PBE run on (10-10)-oriented hexagonal hafnium mononitride surface in P63/mmc, 8.1 Å slab finished: density of states within about 0.2 eV of the Fermi energy = 0.345 states/eV per atom
r2SCAN run on PdFeMnSi, (110) thin film, ~8 Å thick, outermost Fe replaced by Cr finished: density of states within about 0.2 eV of the Fermi energy = 0.510 states/eV per atom, spin polarization near the Fermi level = -2.16 %, largest local spin magnetic moment μ_spin = 4.028 μB
PBE run on Ru2ZnSi in P4/mmm finished: density of states within about 0.2 eV of the Fermi energy = 0.877 states/eV per atom, Fermi velocity averaged over the Fermi surface = 3.913 10⁵ m/s
PBE run on (11-20)-oriented rhombohedral NbZrC2 surface in R-3m, 6.4 Å slab finished: density of states within about 0.2 eV of the Fermi energy = 0.430 states/eV per atom
vdW-DF-cx run on (100)-oriented orthorhombic NiZrGe2 surface in Pmn21, 7.8 Å slab finished: density of states within about 0.2 eV of the Fermi energy = 0.463 states/eV per atom
LDA run on (100)-oriented orthorhombic SnPdAg2 surface in Pmmn, 4.6 Å slab finished: density of states within about 0.2 eV of the Fermi energy = 0.540 states/eV per atom
PBE run on (100)-oriented tetragonal Pb4HgPt surface in I422, 15.1 Å slab finished: density of states within about 0.2 eV of the Fermi energy = 0.542 states/eV per atom
r2SCAN run on δ-TiH2 in Fm-3m, (110) surface, 4.6 Å film finished: density of states within about 0.2 eV of the Fermi energy = 0.526 states/eV per atom
r2SCAN run on orthorhombic MoWNb2 in Cmmm finished: density of states within about 0.2 eV of the Fermi energy = 0.597 states/eV per atom, Fermi velocity averaged over the Fermi surface = 7.042 10⁵ m/s
PBEsol run on CoNiSi2 in P21, (001) surface, 4.4 Å film finished: density of states within about 0.2 eV of the Fermi energy = 0.536 states/eV per atom
PBE run on (10-10)-oriented rhombohedral ZrHfC2 surface in R-3m, 5.7 Å slab finished: density of states within about 0.2 eV of the Fermi energy = 0.631 states/eV per atom
PBE run on monoclinic Al5Cu2Ag2Ni in Cm finished: density of states within about 0.2 eV of the Fermi energy = 0.243 states/eV per atom
r²SCAN+D3(BJ)-ATM+SOC run on monoclinic SbNbS4 in P2/m finished: density of states within about 0.2 eV of the Fermi energy = 0.188 states/eV per atom
LDA run on CdI2-type iron(II) chloride, 2D slab, 1L finished: density of states within about 0.2 eV of the Fermi energy = 0.823 states/eV per atom, spin polarization near the Fermi level = -100 %, largest local spin magnetic moment μ_spin = 3.389 μB
r2SCAN run on ZrHf, (11-20) thin film, ~8 Å thick, outermost Hf replaced by Mg finished: density of states within about 0.2 eV of the Fermi energy = 0.982 states/eV per atom
PBEsol run on (100)-oriented orthorhombic CoReB surface in Pnma, 5.6 Å slab finished: density of states within about 0.2 eV of the Fermi energy = 0.803 states/eV per atom
PBE run on (010)-oriented monoclinic Fe4ZrBaP4 surface in C2/m, 5.7 Å slab (remark: doubtful) finished: density of states within about 0.2 eV of the Fermi energy = 0.919 states/eV per atom
PBE run on hexagonal Fe2SeTe in P-6m2 finished: density of states within about 0.2 eV of the Fermi energy = 1.082 states/eV per atom, spin polarization near the Fermi level = -42.88 %, largest local spin magnetic moment μ_spin = 2.216 μB
PW91 run on Pd in Fm-3m, (001) surface, 17.4 Å film finished: density of states within about 0.2 eV of the Fermi energy = 2.132 states/eV per atom
PBE run on alpha-Ta2C in P-3m1, (10-10) surface, 8.0 Å film finished: density of states within about 0.2 eV of the Fermi energy = 0.781 states/eV per atom
LDA (VWN)+SOC run on rhombohedral diindium tritelluride in R-3m, 2D slab, thickness of 2 layers finished: density of states within about 0.2 eV of the Fermi energy = 0.367 states/eV per atom
LDA run on (100)-oriented orthorhombic SnNi3 surface in Pmmn, 8.4 Å slab (remark: doubtful) finished: density of states within about 0.2 eV of the Fermi energy = 0.951 states/eV per atom
PBE run on orthorhombic Cr2TiSi6 in C222 finished: density of states within about 0.2 eV of the Fermi energy = 0.573 states/eV per atom
PBEsol run on orthorhombic NiPdPtFe3 in Amm2 finished: density of states within about 0.2 eV of the Fermi energy = 0.585 states/eV per atom, spin polarization near the Fermi level = -47.32 %, largest local spin magnetic moment μ_spin = 2.843 μB
LDA run on (100)-oriented orthorhombic WHfO4 surface in Cmmm, 10.1 Å slab finished: density of states within about 0.2 eV of the Fermi energy = 0.439 states/eV per atom
vdW-DF-cx run on Zr2PtNi in Amm2, (010) surface, 5.1 Å film finished: density of states within about 0.2 eV of the Fermi energy = 0.771 states/eV per atom
PBEsol run on monoclinic Al3Cu in C2/m finished: density of states within about 0.2 eV of the Fermi energy = 0.348 states/eV per atom
LDA run on (110)-oriented tetragonal NiCoMn2 surface in P4/mmm, 8.1 Å slab finished: density of states within about 0.2 eV of the Fermi energy = 1.229 states/eV per atom, spin polarization near the Fermi level = 38.34 %, largest local spin magnetic moment μ_spin = 3.315 μB
PBEsol run on (11-20)-oriented hexagonal Re3N surface in P-6m2, 7.0 Å slab finished: density of states within about 0.2 eV of the Fermi energy = 0.781 states/eV per atom
PBE run on magnesia, (110) thin film, ~10 Å thick, outermost Mg replaced by Ni finished: density of states within about 0.2 eV of the Fermi energy = 0.258 states/eV per atom, spin polarization near the Fermi level = -97.17 %, largest local spin magnetic moment μ_spin = 1.499 μB
PBE run on tetragonal Al5Ni4Co in P4/m finished: density of states within about 0.2 eV of the Fermi energy = 0.499 states/eV per atom, spin polarization near the Fermi level = 2.43 %, largest local spin magnetic moment μ_spin = 0.300 μB
PBEsol run on (001)-oriented orthorhombic W2Ti surface in Fmmm, 20.0 Å slab finished: density of states within about 0.2 eV of the Fermi energy = 0.997 states/eV per atom